Computed values

## ordered LiAlSe0.5S1.5 [No. 6]
HSE06 results
remark: doubtful: it includes the strain energy of another functional's geometry
energy of mixing from LiAlS2 and LiAlSe2 in the R3m structure: -13.70 meV/atom